Calculated properties

Formula, Symmetry, Functional, Result
Au1 Be1 Ta1, Pnma, r2SCAN, shear modulus 114 GPa; Young's modulus 288 GPa
C3 Mo2 Ta2, R-3m, r2SCAN, net moment 0.0 μB/atom
Mo3 Rb1 S3 (31-40), P63/m, r2SCAN, surface energy 0.3 J/m2
Cu1 O4 Ra2 Sc1 (210), P4/mmm, r2SCAN, surface energy 0.9 J/m2